Ca2Al3GaB4O14 [R3, No. 146] was studied in GGA-PBEsol, where its E_f equals -2.79 eV/atom. The (010) surface of FePt3Ga [C2/c] (14.5 Å film) was studied in HSEsol, where its density of electronic states g(E) within roughly 0.2 eV on either side of the Fermi level equals 0.349 states/eV per atom, its degree of spin polarisation around EF equals -24.80 % and its highest spin magnetic moment among all atomic sites equals 3.681 μB. LuOF (lutetium oxyfluoride) [R-3m, No. 166] was studied in GGA-PBEsol, where its volume equals 12.3 Å³ per atom. La5SiTe4 [I4/m] was studied in DFT-LDA, where its theoretical electronic band gap equals 0.00 eV. Within vdW-DF-cx, the (100) surface of Ca2Pd2Cu [Fdd2] (4.8 Å film) is found to have a density of electronic states g(E) within roughly 0.2 eV on either side of the Fermi level of 0.312 states/eV per atom. Within DFT-LDA, the neutral Vac_Mg defect in RbMgBO3 [P2_13, No. 198] (24-atom supercell, referenced to the pure elements) (remark: doubtful: it includes the strain energy of another functional's geometry) is found to have a formation energy E_f of 8.93 eV. Within HSE06 hybrid DFT, the (101) facet of TaV2W3 [P4/mmm, No. 123] (film thickness 11.8 Å) is found to have an E_vac − EF of 3.89 eV. Within MACE-MPA-0 (machine-learned potential), RhCo4Pt3 [C2/m, No. 12] (remark: without LO-TO splitting) is found to have a maximum zone-center phonon frequency (no LO-TO splitting) of 230 1/cm. The (110) surface of KLiZnO2 [C2/m] (9.4 Å film) was studied in HSE06 hybrid DFT, where its surface formation energy equals 0.91 J m⁻². Within HSE06 hybrid DFT, the La_Sr defect in Sr3MoO6 [R-3, No. 148] (site fraction 1/12) is found to have a theoretical width of the largest electronic gap close to EF of 2.492 eV, a theoretical E_LUMO − E_HOMO of 1.464 eV, a total spin magnetic moment of the cell of 1 μB and a highest spin magnetic moment among all atomic sites of 0.580 μB. Within PET-MAD-S 1.6 (machine-learned potential), Ga3BP4 [Amm2, No. 38] is found to have a volume of 18.9 Å³ per atom. The (100) facet of TiTa5 [P2_1/m, No. 11] (film thickness 10.7 Å) was studied in HSE06 hybrid DFT (remark: doubtful: it includes the strain energy of another functional's geometry), where its surface formation energy equals 2.91 J m⁻². HfZr2PtAuNiAl3 [Imm2, No. 44] was studied in GGA-PBEsol, where its E_f equals -0.79 eV/atom. The (11-20) facet of La2Y3 [R-3m, No. 166] (film thickness 7.2 Å) was studied in HSE12, where its E_vac − EF equals 2.93 eV. Within GGA-PBEsol, the Zn_Cu defect in CuHf2Bi3 [P-4m2, No. 115] (site fraction 1/4) is found to have a density of electronic states g(E) within roughly 0.4 eV on either side of the Fermi level of 0.568 states/eV per atom. The neutral Vac_Cu defect in PdCuZnAl [P4mm, No. 99] (32-atom supercell) was studied in GGA-PBEsol, where its density of electronic states g(E) within roughly 0.4 eV on either side of the Fermi level equals 0.285 states/eV per atom. Within GGA-PBEsol, a (100)-oriented film of CoCu2Al4 (≈12-Å-thick layer with the outermost Al substituted by Mg, indices in the ordered crystal's lattice basis) is found to have a density of electronic states g(E) within roughly 0.2 eV on either side of the Fermi level of 0.554 states/eV per atom. The Ag_Cd defect (site 2 of 2) in MgCd2Te3 [Cc, No. 9] (site fraction 1/12) was studied in MACE-MPA-0 (machine-learned potential), where its energy of substitution equals 0.55 eV. Within optB88-vdW, the Zn_Pt defect in TiPtSi [P6_3mc, No. 186] (site fraction 1/12) is found to have a density of electronic states g(E) within roughly 0.4 eV on either side of the Fermi level of 0.471 states/eV per atom. Within HSEsol, CaMg3O4 [Pmmm, No. 47] is found to have a theoretical width of the largest electronic gap close to EF of 5.672 eV and a theoretical E_LUMO − E_HOMO of 5.672 eV. The (101) facet of La5Ga4Al [P4/mmm, No. 123] (film thickness 3.6 Å) was studied in HSE06 hybrid DFT (remark: doubtful), where its density of electronic states g(E) within roughly 0.2 eV on either side of the Fermi level equals 1.058 states/eV per atom. Within HSE06 hybrid DFT, the (110) surface of V3WCr [C2/m] (8.7 Å film) is found to have an E_vac − EF of 3.72 eV. Within r2SCAN meta-GGA, the Zr_Bi defect in a sheet of Bi2Sb2S3Te3 (site fraction 1/4) (remark: doubtful) is found to have an E_vac − EF of 4.27 eV. Within r2SCAN+rVV10, the (11-20) facet of Mn4AuC2As [P-6m2, No. 187] (film thickness 7.4 Å) is found to have an E_vac − EF of 4.57 eV.